First-principles data

Fe$_3$AlC in R-3m, rhombohedral / r2SCAN / shear modulus 83 GPa / Young's modulus 212 GPa
MgZnPtO$_4$ in P4$_1$22, tetragonal, temperature: 300, grain: 20, mass of: Pt, mass: 24.3 / Boltzmann equation in r2SCAN, with Pt's mass set to 24.3 / mean lattice thermal conductivity in grains of 20 nm at 300 K by the Boltzmann equation in r2SCAN, with one element's mass changed 4.60 W/(m K)
In$_2$TeS$_4$ in I4/m, tetragonal / HSE06 / complexity factor of the holes in HSE06 2.9 / hole mass in HSE06, in the lightest direction 2.31 mₑ / hole mass in HSE06, in the heaviest direction 4.98 mₑ / least vertical distance from the holes' band to the next, near its edge, in HSE06 0.37 eV / assured complexity factor of the holes in HSE06 2.3 / assured density-of-states mass of the holes in HSE06 4.42 mₑ
Ta$_7$Mo in Cmmm, orthorhombic / r2SCAN+rVV10 / bulk modulus 214 GPa
AgCuCdSiSe$_4$ in I-4, tetragonal / r2SCAN / calculated least direct gap 0.66 eV
HoPtGe2 in Immm / r2SCAN (remark: 4f moments left out) / magnetic moment 0.00 μB/atom
Sc12Co6Al in Im-3, (100) surface / r2SCAN / surface energy 1.50 J/m2
HfCo$_3$Al$_2$ in P-3m1, trigonal / r2SCAN, with independent particles / film's extinction coefficient k at 365 nm 2.04 / film's refractive index n at 365 nm 3.04
Y3Au4Zn2 in Amm2 / r2SCAN / magnetic moment 0.00 μB/atom
TiV2O6 in Cm / r2SCAN+U / density 4.15 g/cm³ / energy above competing phases 87 meV/atom
Sr$_4$Al$_6$O$_{12}$Te in I-43m, cubic / r2SCAN / density 3.33 g/cm³ / energy above competing phases -14 meV/atom / cohesive energy 6.06 eV/atom
Rb2Ag2Zn in R-3m / r2SCAN / magnetic moment 0.00 μB/atom
Tm2Te3 in Fddd / r2SCAN+rVV10 (remark: 4f moments left out) / magnetic moment 0.00 μB/atom
K$_2$ZrTe$_3$ in P2$_1$/c, monoclinic / a fit to the RPA's screening (on r2SCAN's bands) / inverse range of the screening 1.08 Å⁻¹
SiTeS in C2/m, monoclinic / r2SCAN+rVV10 / calculated Kane energy of the transition across the least direct gap 0.12 eV
Ag$_2$BeSnTe$_4$ in I-4, tetragonal / HSE06 / magnetic moment 0.00 μB/atom
Y$_4$ZnSi$_3$ in Pmm2, orthorhombic / r2SCAN / shear modulus 60 GPa / Young's modulus 146 GPa
PbBi2Se4 in R-3m / Boltzmann equation in r2SCAN+rVV10 / share of the lattice thermal conductivity that is tunnelling between modes at 300 K by the Boltzmann equation in r2SCAN 15.44 % / ratio of the best direction's lattice thermal conductivity to the worst's at 300 K by the Boltzmann equation in r2SCAN 2.72 / lattice thermal conductivity in its worst direction at 300 K by the Boltzmann equation in r2SCAN 0.63 W/(m K) / mean width of the phonons, as a share of their frequency, at 300 K by the Boltzmann equation in r2SCAN 4.78 % / mean lattice thermal conductivity at 300 K by the Boltzmann equation in r2SCAN 1.36 W/(m K)
YTa$_3$O$_9$ in P2$_1$/m, monoclinic / G0W0@r2SCAN (with r2SCAN's spin-orbit coupling added) / calculated least direct gap by G0W0 with spin-orbit coupling 4.50 eV / calculated excess of the least direct gap over the band gap by G0W0 with spin-orbit coupling 0.18 eV
Sc$_5$Ge$_2$Bi$_2$ in Cmce, orthorhombic / r2SCAN / product of λ and the phonons' mean square energy in r2SCAN 92 meV² / logarithmic mean energy of the phonons that couple in r2SCAN 17.8 meV
Y$_3$GaO in Cmcm, orthorhombic / r2SCAN / density 5.55 g/cm³ / energy above competing phases 36 meV/atom / cohesive energy 5.19 eV/atom / states at Fermi level 0.50 per eV per atom
LaCu$_4$Al(131) slab in Cmmm, orthorhombic / r2SCAN / work function 3.49 eV
LT-zirconium molybdate / a photodiode's simulation (drift-diffusion, with HSE06's gap and AMSET on r2SCAN's bands) / photodiode bandwidth 1.41 GHz / bandwidth-efficiency product 1.41 GHz / saturation current density 132.2 A/cm² / quantum efficiency at 193 nm 100 %
Ba$_4$Ce$_2$In$_2$O$_{11}$ in Pm, monoclinic / r2SCANh / volume 16.9 Å³/atom
CdGa$_{10}$O$_{16}$ in R3m, rhombohedral / Boltzmann equation in the hybrid HSE06 / share of the lattice thermal conductivity that is tunnelling between modes at 300 K by the Boltzmann equation in HSE06 11.66 % / ratio of the best direction's lattice thermal conductivity to the worst's at 300 K by the Boltzmann equation in HSE06 1.32 / lattice thermal conductivity in its worst direction at 300 K by the Boltzmann equation in HSE06 6.18 W/(m K) / mean width of the phonons, as a share of their frequency, at 300 K by the Boltzmann equation in HSE06 2.21 % / mean lattice thermal conductivity in HSE06 at 300 K 6.8 W/(m K)
vanadium monoxide (VO) in Pmmn, orthorhombic, gap: HSE06, wavelength: 589, thickness: 500 / r2SCAN+U with independent particles and HSE06's gap, at 589 nm / refractive index at 589 nm, if that lies below the direct gap 2.38 / birefringence at 589 nm, if that lies below the direct gap 0.116
Ni2Si in I4/mmm, (114) surface, no spin / r2SCAN / work function 4.94 eV [expt.: Ni2Si (Pnma): work function = 4.9 eV]
Mn$_3$SiC in Cmcm, orthorhombic / r2SCAN / magnetic moment 1.47 μB/atom
Cu2ZrTe3 in C2/m, wavelength: 633, thickness: 10 / PBEsol / share of sunlight that a flat surface absorbs 58 % / transmittance of daylight through a film 10 nm thick 29 % / width of the hyperbolic range of photon energy 0.00 eV / contrast of the reflectance between polarisations at 633 nm 4 points / mean absorption of a small sphere in water from 400 to 700 nm 11.9 μm² per μm³ / mean absorption of a small sphere in water from 700 to 1350 nm 3.24 μm² per μm³
InAlO3 in P63/mmc / Boltzmann equation in the hybrid HSE06 / share of the lattice thermal conductivity that is tunnelling between modes at 300 K by the Boltzmann equation in HSE06 1.03 % / ratio of the best direction's lattice thermal conductivity to the worst's at 300 K by the Boltzmann equation in HSE06 1.17 / lattice thermal conductivity in its worst direction at 300 K by the Boltzmann equation in HSE06 24.50 W/(m K) / mean width of the phonons, as a share of their frequency, at 300 K by the Boltzmann equation in HSE06 1.08 % / mean lattice thermal conductivity in HSE06 at 300 K 27.4 W/(m K)
Y$_4$CuTe$_3$ in Cmmm, orthorhombic / r2SCAN / formation energy -1.21 eV/atom
hexagonal divanadium nitride / r2SCAN / mean ε2 of the transitions between bands from 800 to 2500 nm 44.7 / mean absorption of a small sphere in water from 700 to 1350 nm 3.8 μm² per μm³ / mean absorption of a small sphere in water from 400 to 700 nm 10.9 μm² per μm³